First-principles data

| formula | symmetry | system | method | remark | result | measured |
|---|---|---|---|---|---|---|
| Zn$_3$Pd$_2$Sc | P6/mmm, hexagonal | - | LDA | - | D(E) averaged from about 0.2 eV below to about 0.2 eV above E$_F$ 0.566 states/eV per atom | - |
| ZnCuYCa | F$\bar{4}$3m, cubic | - | HSE06 | - | D(E) averaged from about 0.2 eV below to about 0.2 eV above E$_F$ 0.543 states/eV per atom; average v$_F$ 5.714 10⁵ m/s; G$_{Hill}$ 27.12 GPa; aggregate Young's modulus Y (VRH) 68.71 GPa; elastic constant C$_{11}$ 78.30 GPa; elastic constant C$_{12}$ 34.46 GPa | - |
| VTa2Nb2 | C2/m | - | r²SCAN+SOC | - | D(E) averaged from about 0.2 eV below to about 0.2 eV above E$_F$ 1.433 states/eV per atom | - |
| SrCaZn | P4/nmm | - | AM05 | - | D(E) averaged from about 0.2 eV below to about 0.2 eV above E$_F$ 1.149 states/eV per atom | - |
| Ti$_2$ZrS$_3$Se$_3$ | P3m1, trigonal | - | LDA | - | D(E) averaged from about 0.2 eV below to about 0.2 eV above E$_F$ 0.254 states/eV per atom | - |
| NiB | I4$_1$/amd, tetragonal | - | TPSS | - | D(E) averaged from about 0.2 eV below to about 0.2 eV above E$_F$ 0.564 states/eV per atom; E − E(Cmcm) 15.52 meV/atom | - |
| WTi$_5$ | Cmmm, orthorhombic | - | PBEsol | - | D(E) averaged from about 0.2 eV below to about 0.2 eV above E$_F$ 1.539 states/eV per atom | - |
| MgPd2Zn | Cmmm | - | TM | - | D(E) averaged from about 0.2 eV below to about 0.2 eV above E$_F$ 0.272 states/eV per atom; average v$_F$ 8.517 10⁵ m/s | - |
| TaHfF$_6$ | Fm$\bar{3}$m, cubic | on the lattice of HfVF6 | SCAN+rVV10 | doubtful: a missing or small moment may come from starting with too little spin, or none | D(E) averaged from about 0.2 eV below to about 0.2 eV above E$_F$ 0.946 states/eV per atom | - |
| CuIrZr | Cmcm, orthorhombic | - | TM | - | D(E) averaged from about 0.2 eV below to about 0.2 eV above E$_F$ 0.601 states/eV per atom | - |
| Ir$_7$Co | Fm$\bar{3}$m, cubic | - | TM | - | D(E) averaged from about 0.2 eV below to about 0.2 eV above E$_F$ 0.970 states/eV per atom; spin polarisation near the Fermi level 5.62 %; maximum site-projected spin moment 2.026 μ_B | - |
| CuY$_2$Te | R3m, rhombohedral | - | HSE12 | - | D(E) averaged from about 0.2 eV below to about 0.2 eV above E$_F$ 0.590 states/eV per atom; average v$_F$ 3.606 10⁵ m/s | - |
| Bi$_2$Ag$_5$Cs | P3m1, trigonal | - | HSE03 | - | D(E) averaged from about 0.2 eV below to about 0.2 eV above E$_F$ 0.264 states/eV per atom | - |
| Ga$_5$PBi$_2$Sb$_2$ | R3m, rhombohedral | - | r²SCAN+D4 | - | D(E) averaged from about 0.2 eV below to about 0.2 eV above E$_F$ 0.055 states/eV per atom | - |
| IrIn6 | P4/mmm | +3% biaxial strain in the (110) plane | r²SCAN | - | D(E) averaged from about 0.2 eV below to about 0.2 eV above E$_F$ 0.451 states/eV per atom; mean in-plane stress (negative in compression) 2.009 GPa | - |
| 1T-TiTe$_2$ | - | +3% shear strain between [1-100] and [11-20] | r²SCAN+D3(BJ) | - | D(E) averaged from about 0.2 eV below to about 0.2 eV above E$_F$ 0.426 states/eV per atom; average v$_F$ 4.007 10⁵ m/s; E(ε) − E(0) 2.292 meV/atom; τ 0.933 GPa | - |
| CuSr | R$\bar{3}$m, rhombohedral | - | vdW-DF-C09 | - | D(E) averaged from about 0.2 eV below to about 0.2 eV above E$_F$ 0.490 states/eV per atom; average v$_F$ 5.303 10⁵ m/s | - |
| Ti$_2$YGe$_2$ | I4/mmm, tetragonal | - | r²SCAN | - | D(E) averaged from about 0.2 eV below to about 0.2 eV above E$_F$ 0.853 states/eV per atom; Drude plasma energy ħω_p averaged over directions 3.724 eV; in-plane Drude plasma frequency 3.426 eV; direction-averaged ρλ 13.62 10⁻¹⁶ Ω m²; in-plane ρλ product 14.10 10⁻¹⁶ Ω m²; ρλ along the c-axis 12.76 10⁻¹⁶ Ω m² | - |
| AlSb | P6$_3$/mmc, hexagonal | -2% biaxial strain in the (0001) plane | r²SCAN | - | D(E) averaged from about 0.2 eV below to about 0.2 eV above E$_F$ 0.331 states/eV per atom; average v$_F$ 7.680 10⁵ m/s; mean in-plane stress (negative in compression) -1.538 GPa | - |
| TiN | P6$_3$/mmc, hexagonal | started as wurtzite | PBEsol | - | D(E) averaged from about 0.2 eV below to about 0.2 eV above E$_F$ 0.478 states/eV per atom; average v$_F$ 4.945 10⁵ m/s; Drude plasma energy ħω_p averaged over directions 5.635 eV; in-plane Drude plasma frequency 5.269 eV; ħω_p,c 6.303 eV; direction-averaged ρλ 8.514 10⁻¹⁶ Ω m² | TiN (Fm-3m): plasma energy 7 eV |
| BaPtSn | P-6m2 | - | PBEsol | - | D(E) averaged from about 0.2 eV below to about 0.2 eV above E$_F$ 0.801 states/eV per atom; average v$_F$ 4.285 10⁵ m/s | - |
| Sc2AgC | R-3m | - | mBEEF | - | D(E) averaged from about 0.2 eV below to about 0.2 eV above E$_F$ 0.868 states/eV per atom; average v$_F$ 2.956 10⁵ m/s | - |
| Ca3Hg2Ga | P4/mmm | on the lattice of Ca3Ag2Ga | mBEEF | - | D(E) averaged from about 0.2 eV below to about 0.2 eV above E$_F$ 0.451 states/eV per atom | - |
| half-Heusler CoMnTe | - | -3% uniaxial strain along [111] | HSE06 | - | D(E) averaged from about 0.2 eV below to about 0.2 eV above E$_F$ 0.316 states/eV per atom; spin polarisation near the Fermi level 93.73 %; maximum site-projected spin moment 4.163 μ_B | - |